bare NiAl(110), surface Al atom (bonded to 6 Ni and 4 Al, and to O of the adsorbate; 0.1 Å above the adsorbate-free surface's top heavy atom; one of 2 alike) beside intact adsorbed HCOOH, coverage 1.08 per nm² by PBEsol ΔSCF on r2SCAN+rVV10 geometries (remark: its lab check passed, but had no case like this; its calibration, in a metal, may not carry over) -> aluminum 2p3/2 electron binding energy below the Fermi level after calibration against a single experimental peak 72.69 eV
amorphous SiO2 with 4.1 OH per nm², (cyclopentadienyl)tris(dimethylamido)hafnium adsorbed on a full inhibitor layer of HCOOH (bound by HCOOH + OH* → CHO2* + H2O; 4.1 per nm²), 1.45 nm² cell, gas at 10 Pa by transition-state theory on rev-vdW-DF2//r2SCAN+rVV10 (remark: not checked against measurements; one patch of a glass that a learned potential made; the slab has a lower form; with estimated vibrations) -> log10 of the equilibrium fractional coverage of the molecular (non-dissociated) precursor state at 250 °C, ignoring its reactions -10.5